Computed values

Within r²SCAN+rVV10, Co4ZnGaN2 (P-6m2) is found to have a formation energy of 0.02 eV/atom.

PdY3Zn2 (P4/mmm) was studied in PET-OMat-S (machine-learned potential), where its formation energy equals -0.56 eV/atom.

Within DFT-r2SCAN, BMnPb (P2_1/m) (remark: doubtful: the cells may be in different spin or electronic states, so their differences needn't come from the stated change) is found to have a formation energy of 0.19 eV/atom.

AlCsMgP2 (C2/m) was studied in PET-MAD-S 1.6 (machine-learned potential), where its formation energy equals -0.76 eV/atom.

Al4AsInN4 (I-4) was studied in PET-OMAD-S+D3(BJ) (machine-learned potential), where its formation energy equals -0.87 eV/atom.

Within r²SCAN+rVV10, CdO2Pb4S12Sr4Zn (P-4) is found to have a formation energy of -1.22 eV/atom.

AlAs4Ga4N (R3m) was studied in WC (remark: doubtful: it includes the strain energy of another functional's geometry), where its formation energy equals -0.29 eV/atom.

Within DFT-HSE06, AuIn (P2_1/m) is found to have a formation energy of -0.23 eV/atom. As measured, AuIn (phase not stated) has a formation enthalpy of -10.8 kcal/mol (298.15 K).

Within DFT-HSE06, Al2B3Zr5 (R-3m) is found to have a formation energy of -0.43 eV/atom.

Within DFT-PBEsol, CCo2Sc (P6_222) is found to have a formation energy of -0.40 eV/atom.

Within PET-OMat-S (machine-learned potential), C5CrSi3Ta (P3m1) is found to have a formation energy of 0.02 eV/atom.

Within DFT-HSE06, C14H26PdO6 (P-1) (remark: doubtful: it includes the strain energy of another functional's geometry) is found to have a formation energy of -0.37 eV/atom.

Within DFT-r2SCAN, Al5Cu6Nb (Cmmm) is found to have a formation energy of -0.16 eV/atom.

As2TaW (Imm2) was studied in MACE-MPA-0 (machine-learned potential), where its formation energy equals -0.18 eV/atom.

Within MS-PBEl, La3Mn2N3P2 (I4/mmm) (remark: doubtful: it includes the strain energy of another functional's geometry) is found to have a formation energy of -1.17 eV/atom.

Within DFT-r2SCAN, CdPb2SnTe4 (C2/m) (remark: doubtful: it includes the strain energy of another functional's geometry) is found to have a formation energy of -0.41 eV/atom.

IrSn2 (Fm-3m) was studied in DFT-PBEsol, where its formation energy equals -0.31 eV/atom.

Within r²SCAN-L, AuPt3 (Cmmm) is found to have a formation energy of 0.04 eV/atom.

PSO (I4/mmm) was studied in DFT (LDA), where its formation energy equals -0.65 eV/atom.

InSiS3 (P-31m) was studied in r²SCAN+D3(BJ), where its formation energy equals -0.80 eV/atom.

Within rVV10, Cl4H2Si2 (P2_1/c) is found to have a formation energy of -0.86 eV/atom.

Co3CuTi2 (R-3m) was studied in mBEEF (remark: doubtful), where its formation energy equals -0.27 eV/atom.

Cu2PbSe3TeZn (Cm) was studied in DFT-PBEsol, where its formation energy equals -0.24 eV/atom.

Au2AlFeO4 (R-3m) was studied in DFT-HSE06, where its formation energy equals -1.48 eV/atom.